Calculations on Au impurity at the bcc-Mo Σ11(332)[11̄0] STGB (substituting for Mo 2.5 Å from the boundary plane, one solute atom per 0.93 nm²) with r2SCAN (remark: this method missed its lab check) yield an energy of the segregated solute minus that of the solute on a substitutional site in bulk Mo of -0.99 eV.